Crystal & Symmetry & System & Method & Remark & Smallest-magnitude principal value of the ²⁹Si hyperfine tensor [MHz] & Intermediate-magnitude principal value of the ²⁹Si hyperfine tensor [MHz] & Largest-magnitude principal value of the ²⁹Si hyperfine tensor [MHz] \\
\hline
4H-SiC & P63mc & N on C's site next to S on C's site, 4H polytype, charge 0, spin 1/2, on the hexagonal site of C and the quasi-cubic site of C, about Cs symmetry, nucleus: Si with 4 C at 1.88 to 1.90 Å, 2.75 Å from the atom with the most spin & HSE06 hybrid DFT & probably depends on the cell's size; rough, as it's sensitive to the k-mesh; the isotropic part lacks core polarization & -23.9 & -24.0 & -29.4 \\
beta-Si3N4 & - & Si_N–O_N pair, charge -1, spin 1/2, on the N site with 3 Si at a mean 1.74 Å and the N site with 3 Si at a mean 1.74 Å, about C1 symmetry, nucleus: Si with 3 N at 1.74 to 1.78 Å and 1 Si at 2.19 Å, 4.72 Å from the atom with the most spin & HSE06 hybrid DFT & the isotropic part lacks core polarization & -227 & -229 & -276 \\